Calculated properties

| Formula | Case | Functional | Remark | Result |
|---|---|---|---|---|
| ZrRh3 on Ge(001) | - | r²SCAN | - | interface energy 0.15 J/m² |
| oxygen in an interstitial site at the interface of a NiSi₂(111) film on Si(111) with type-A orientation | 1.95×10¹⁴ per cm² | r²SCAN | an idealized interface; this method failed its lab check | energy relative to the main interface site (as an interstitial, in the interior of Si) -0.07 eV; energy relative to the main interface site (as an interstitial, in the interface) 0.00 eV; energy relative to the main interface site (as an interstitial, in the interior of NiSi2) 1.45 eV |